Simulation summary

Calculations on AlGe3MoN5 (P1) with r2SCAN yield a ρ of 5.46 g/cm³, an energy above the lowest-energy combination of other phases of 19 meV atom⁻¹, a cohesive energy E$_c$ of 5.00 eV per atom and an electronic density of states at the Fermi level N(E$_F$) of 0.05 per eV per atom.
With PBEsol, we obtain for TiTa$_2$Fe$_4$IrSn$_3$ (I-4m2, no. 119) a largest local moment of 0.97 μ_B, a μ$_{0M}$ of 0.00 T, a magnitude of the spin polarisation P at the Fermi energy of 0.00 % and an energy of the lowest non-ferromagnetic order relative to the ferromagnetic state of -21 meV per magnetic atom.
With HSE06+D3, we obtain for the manganese titanium telluride MnTiTe$_2$ (Pbcn, no. 60) a theoretical band gap of 1.16 eV.
With HSE06, we obtain for SrLa2MnO6 (Cmcm) a theoretical band gap of 2.78 eV.
With r2SCAN+U+rVV10, we obtain for Sn2VO5 (C2/m) a ρ of 6.39 g/cm³, an energy above the lowest-energy combination of other phases of 259 meV atom⁻¹ and an electronic density of states at the Fermi level N(E$_F$) of 0.23 per eV per atom.
Calculations on Na2TeI6 (P-31c) with diffusion Monte Carlo on cohesion (with LDA's fixed nodes) yield a DMC cohesive energy of 2.12 eV per atom.
Calculations on the chromium arsenide Cr$_3$As (Pm-3n, no. 223) with r2SCAN yield a largest local moment of 2.32 μ_B, a μ$_{0M}$ of 0.00 T, a magnitude of the spin polarisation P at the Fermi energy of 0.00 % and an energy of the lowest non-ferromagnetic order relative to the ferromagnetic state of -64 meV per magnetic atom.
Calculations on the niobium germanide Nb$_3$Ge$_5$ (P2$_1$/c, no. 14) with r2SCAN yield a volume of 16.5 Å3/atom.